an interstitially incorporated N2 molecule in amorphous-phase InGaZnO4 (cavity-adjacent position occupied in the 0 charge state by molecular N2, both N atoms uncoordinated by metal, εF at the CBM, chemical potential taken from N2 gas) was studied in HSE (remark: a learned potential made the glass; not checked against measurements; without dispersion; one site in one model), where its ΔEf (charge 0) equals 1.44 eV. Within r2SCAN+rVV10//rev-vdW-DF2, MoI2 adsorbed on the Si-terminated (10-11) surface of hexagonal MoSi2 (remark: the same calculation in rev-vdW-DF2 missed its lab check) is found to have a formation energy (reference species: Mo(s), HI(g), H2(g)) of -2.74 eV. OH adsorbed on Rh(111) precovered with 7.9 O per nm² (1.01 nm² cell) was studied in rev-vdW-DF2 (remark: this method missed its lab check on clean surfaces; the layer rearranges into a higher form than its reference, and a lower one may exist; the search may have missed a lower arrangement of the layer), where its formation energy ΔEf with respect to gaseous H2O and H2 equals 0.77 eV and its adsorption energy difference from the bare surface (positive if weaker) equals 0.78 eV. an O vacancy near the interface of SiO2 on Si(001) under 1.5% biaxial tension (2.7 Å from interface 1 on the amorphous SiO2 side, bonded to 2 Si atoms, EF at the valence-band top of Si, relative to molecular O2) was studied in r²SCAN (remark: one site in one model; not checked against measurements), where its ΔEf, charge state +1 equals 8.55 eV and its ΔEf, charge state 0 equals 5.70 eV. an interstitially incorporated N2 molecule in amorphous-phase In2O3 (cavity-adjacent position occupied in the 0 charge state by molecular N2, both N atoms uncoordinated by metal, εF at the CBM, chemical potential taken from N2 gas) was studied in DD-PBE0 (remark: a learned potential made the glass; not checked against measurements; without dispersion; one site in one model), where its ΔEf (charge 0) equals 1.64 eV. H interstitial in 10:1:1 (In:Ga:Zn) amorphous In-Ga-Zn oxide (mean over sites, EF = E_CBM, vs. ½H2) was studied in r²SCAN (remark: a learned potential made the glass; not checked against measurements), where its ΔEf (charge +1) equals -1.35 eV and its defect formation energy ΔEf(q = -1) with q = -1 limited to hydride geometries equals 1.53 eV. Within rev-vdW-DF2, Ni(acac) adsorbed on Al/Ni-terminated NiAl(110) precovered with 12.8 Al per nm² (0.94 nm² cell, acac: acetylacetonate) (remark: this method missed its lab check on clean surfaces; an adsorbed state may be short-lived) is found to have a ΔEf [Ni(s), CH4(g), H2O(g), H2(g) reference] of 2.95 eV. Within rev-vdW-DF2, ring-C6 adsorbed on Mo(321) (ring-C6: a ring of bare carbon atoms) (remark: this method missed its lab check) is found to have a formation energy ΔEf with respect to gaseous CH4 and H2 of 8.22 eV.